Computed values

MgNi11 (C2/m) by r²SCAN -> intraband plasma frequency 5.49 eV, vF,rms 3.65 ×10⁵ m/s, interconnect figure of merit ρλ 7.56 ×10⁻¹⁶ Ω m², ħω_p,min 5.19 eV, maximum plasma frequency 5.70 eV, electrical resistivity times electron mean free path (ρ·λ) for transport along the best axis 6.85 ×10⁻¹⁶ Ω m²
Gd2Ge5Ir3 (Ibam) by r²SCAN -> intraband plasma frequency 2.28 eV, vF,rms 3.29 ×10⁵ m/s, interconnect figure of merit ρλ 34.8 ×10⁻¹⁶ Ω m², ħω_p,min 2.24 eV, maximum plasma frequency 2.35 eV, electrical resistivity times electron mean free path (ρ·λ) for transport along the best axis 32.0 ×10⁻¹⁶ Ω m²
inverse perovskite Ba3OPb by r²SCAN+rVV10 -> intraband plasma frequency 0.49 eV, vF,rms 3.92 ×10⁵ m/s, interconnect figure of merit ρλ 865 ×10⁻¹⁶ Ω m²
Ca2Pt4GaAl3 (P-4m2) by r²SCAN -> intraband plasma frequency 4.71 eV, vF,rms 5.58 ×10⁵ m/s, interconnect figure of merit ρλ 13.4 ×10⁻¹⁶ Ω m², ħω_p,min 3.60 eV, maximum plasma frequency 5.17 eV, electrical resistivity times electron mean free path (ρ·λ) for transport along the best axis 10.8 ×10⁻¹⁶ Ω m²
Cu5Pt5Y2 (Pmmm) by r²SCAN -> intraband plasma frequency 4.12 eV, vF,rms 5.24 ×10⁵ m/s, interconnect figure of merit ρλ 16.0 ×10⁻¹⁶ Ω m², ħω_p,min 3.50 eV, maximum plasma frequency 5.11 eV, electrical resistivity times electron mean free path (ρ·λ) for transport along the best axis 11.1 ×10⁻¹⁶ Ω m²
Ge2Mn2Sc (I4/mmm) by r²SCAN -> intraband plasma frequency 2.41 eV, vF,rms 2.32 ×10⁵ m/s, interconnect figure of merit ρλ 21.3 ×10⁻¹⁶ Ω m², ħω_p,min 2.06 eV, maximum plasma frequency 2.57 eV, electrical resistivity times electron mean free path (ρ·λ) for transport along the best axis 19.3 ×10⁻¹⁶ Ω m²
AcRu2U (R-3m) by r²SCAN -> intraband plasma frequency 2.68 eV, vF,rms 3.24 ×10⁵ m/s, interconnect figure of merit ρλ 24.1 ×10⁻¹⁶ Ω m², ħω_p,min 1.90 eV, maximum plasma frequency 2.99 eV, electrical resistivity times electron mean free path (ρ·λ) for transport along the best axis 19.7 ×10⁻¹⁶ Ω m²
Co6Ge6La (P6/mmm) by r²SCAN -> intraband plasma frequency 1.87 eV, vF,rms 3.00 ×10⁵ m/s, interconnect figure of merit ρλ 44.5 ×10⁻¹⁶ Ω m², ħω_p,min 1.65 eV, maximum plasma frequency 2.25 eV, electrical resistivity times electron mean free path (ρ·λ) for transport along the best axis 32.5 ×10⁻¹⁶ Ω m²
CInNTi3 (P-3m1) by r²SCAN -> intraband plasma frequency 2.51 eV, vF,rms 2.62 ×10⁵ m/s, interconnect figure of merit ρλ 22.8 ×10⁻¹⁶ Ω m², ħω_p,min 1.35 eV, maximum plasma frequency 2.93 eV, electrical resistivity times electron mean free path (ρ·λ) for transport along the best axis 16.8 ×10⁻¹⁶ Ω m²
Ni4Sc3Sn4 (Immm) by r²SCAN -> intraband plasma frequency 3.24 eV, vF,rms 3.55 ×10⁵ m/s, interconnect figure of merit ρλ 18.3 ×10⁻¹⁶ Ω m², ħω_p,min 1.71 eV, maximum plasma frequency 4.49 eV, electrical resistivity times electron mean free path (ρ·λ) for transport along the best axis 10.6 ×10⁻¹⁶ Ω m²
Al3CrLa2 (R-3m) by r²SCAN -> intraband plasma frequency 2.42 eV, vF,rms 3.05 ×10⁵ m/s, interconnect figure of merit ρλ 29.4 ×10⁻¹⁶ Ω m², ħω_p,min 1.97 eV, maximum plasma frequency 2.62 eV, electrical resistivity times electron mean free path (ρ·λ) for transport along the best axis 26.6 ×10⁻¹⁶ Ω m²
CLa3O2 (Fddd) by r²SCAN -> intraband plasma frequency 3.85 eV, vF,rms 6.51 ×10⁵ m/s, interconnect figure of merit ρλ 22.1 ×10⁻¹⁶ Ω m², ħω_p,min 3.59 eV, maximum plasma frequency 4.02 eV, electrical resistivity times electron mean free path (ρ·λ) for transport along the best axis 20.1 ×10⁻¹⁶ Ω m²